Experiment gives P2O5 (Fdd2) a density of 2.72 g/cm³ (O-form, orthorhombic). Experiment gives P2O5 (amorphous) a shear modulus of 12.1 GPa, a Young's modulus of 31.3 GPa (293 K), a Poisson's ratio of 0.29 (293 K) and a bulk modulus of 24.8 GPa (293 K). At the r2SCAN level, phosphorus(V) oxide in No. 43 shows a shear modulus of 25.3 GPa, a Young's modulus E of 63.6 GPa, a Poisson ratio of 0.25, a crystallographic density Dx of 2.66 g/cm³, a bulk modulus under hydrostatic loading of 32.3 GPa and an elastic anisotropy (universal index) of 4.4.
At the r2SCAN+rVV10 level, C13H9N5O2 in P-1 shows an elastic modulus c44 of 2.9 GPa, an elastic modulus c55 of 14.6 GPa, an elastic modulus c66 of 2.7 GPa, an elastic modulus c14 of -1.4 GPa, an elastic modulus c15 of 0.6 GPa and an elastic modulus c16 of -1.1 GPa.
According to r2SCAN, La₂AlSn₈ in No. 123 has a Drude plasma energy ħΩ_p of 5.49 eV, a root-mean-square Fermi velocity of 8.08 ×10⁵ m/s, an electrical resistivity times electron MFP of 14.3 ×10⁻¹⁶ Ω m², a lowest plasma frequency ωp of 4.53 eV, a maximum plasma energy ħω_p of 5.91 eV and a ρ × λ (best axis) of 13.0 ×10⁻¹⁶ Ω m².
At the r2SCAN + spin-orbit coupling level, K₂ReN₃ in No. 63 shows a magnitude of the valence-band spin splitting of 0.00 meV, a valence-band linear Rashba/Dresselhaus spin-splitting coefficient of 0.00 eV Å, a conduction band spin-splitting energy of 0.00 meV and a linear spin-splitting coefficient of the conduction band of 0.00 eV Å.
According to r2SCAN, CaCu3Ir4O12 in Im-3 has a calcium electric field gradient (Vzz) of 0.00 ×10²¹ V/m², a copper electric field gradient (Vzz) of -5.53 ×10²¹ V/m², a quadrupole asymmetry parameter for copper of 0.47, a Cu quadrupolar coupling constant CQ (absolute value) of 29.4 MHz, a highest nuclear quadrupole resonance frequency of copper of 15.2 MHz and an oxygen electric field gradient (Vzz) of -10.8 ×10²¹ V/m².
According to r2SCAN+U+rVV10, Mn5SnO12 in C2/m has an effective mass of holes at an angle of 14° to [101] of 3.8 m_0, an effective mass of holes at an angle of 17° to [101̄] of 4.3 m_0 and an effective mass of holes in the b direction of 6.2 m_0.
At the r2SCAN level, Ni₂Rh₃Ir in No. 123 shows an average volume per atom of 12.9 A^3/atom.
According to r2SCAN, LaFe₂Ga₃ in No. 63 has a ⟨q_Bader⟩(La) of 1.41 e, a ⟨q_Bader⟩(Fe) of -0.10 e and a ⟨q_Bader⟩(Ga) of -0.41 e.